Simulation summary

Ta2NbCN2 (space group No. 8), neutral point defect Vac_Ta (site 3 of 4), 36-atom cell, from the pure elements | PET-OMAD-S (machine-learned potential) | formation energy E_f: 4.53 eV
(010) CuNi3Sn2Sb surface (space group No. 8), 9.9 Å film | DFT-HSE06 | electron work function: 4.60 eV
YAM (YAM) | CAM-B3LYP | calculated largest energy gap near the Fermi level: 9.243 eV | calculated energy of the lowest unoccupied state relative to the highest occupied state: 9.243 eV
Cr3HfTi2N6 (space group P3m1), neutral Cr vacancy (site 1 of 3), 48-atom cell | M06-SX | net spin magnetic moment per cell: 27.57 μ_B | maximum local spin moment: 2.872 μ_B
rhombohedral bismuth, point defect K_Bi, 1 in 32 | DFT-r2SCAN | density of electronic states g(E) within roughly 0.4 eV on either side of the Fermi level: 0.281 states/eV per atom
PdBiSe (space group No. 156), neutral point defect Vac_Se, 27-atom cell | DFT-PBEsol | density of electronic states g(E) within roughly 0.4 eV on either side of the Fermi level: 0.430 states/eV per atom
bcc indium | DFT-r2SCAN | a: 3.766 angstrom
Zr2NbSe6 (space group No. 12), 2D slab, 2 layers | HSE03 | density of electronic states g(E) within roughly 0.2 eV on either side of the Fermi level: 0.307 states/eV per atom
Zr3Ti5N8 (space group No. 22) | DFT-r2SCAN | a: 6.215 angstrom | lattice constant b: 6.218 angstrom | lattice parameter c: 17.50 angstrom
zirconium disulfide, vanadium substitutional on zirconium in a sheet, 25% V | DFT-r2SCAN | out-of-plane distance between the outermost atoms: 2.943 angstrom | mean distance between the dopant and its 6 nearest neighbours: 2.431 angstrom | ΔA_atom/A_atom: -4.626 %
Ag4Sn (space group I4/m), (110) surface, 13.8 Å film | DFT-PBEsol | electron work function: 4.17 eV
PbCdSn2Se4 (space group No. 47), neutral point defect Vac_Sn, 32-atom cell, from the pure elements | BEEF-vdW (remark: doubtful: it includes the strain energy of another functional's geometry) | formation energy E_f: 0.72 eV
(100) K2HgGeSe4 surface (space group No. 121), 15.9 Å film | DFT-PBEsol | ionization potential (IP): 5.54 eV
Ag4CuAl3 (space group No. 10) | DFT-r2SCAN | a: 4.871 angstrom | lattice constant b: 2.860 angstrom | lattice parameter c: 9.048 angstrom | mass density: 7.590 g cm⁻³ | average distance from each atom to its closest neighbor: 2.740 angstrom | ∠(a, c) of the conventional cell: 90.97 degrees
Ga3P2As (space group No. 21), neutral point defect Ga_P (site 3 of 3), 24-atom cell, from the pure elements | DFT-PBEsol (remark: doubtful) | formation energy E_f: 2.02 eV
barium iron tantalate (space group No. 123), point defect N_O (next to 2 Ta), 1 in 24 | DFT-HSE06 (remark: not the ground state) | density of electronic states g(E) within roughly 0.4 eV on either side of the Fermi level: 0.037 states/eV per atom | spin polarisation of the electronic states near the Fermi level: 84.79 % | maximum local spin moment: 4.076 μ_B